Calculated properties

Q: What does SCAN give for BaF$_{8}$PbRa$_{2}$ (space group P4/mmm) (remark: doubtful: it includes the strain energy of another functional's geometry)?
A: The mixing energy relative to BaRa$_{3}$F$_{8}$ and BaPb$_{3}$F$_{8}$ in the Pm-3m structure is 12.08 meV atom⁻¹.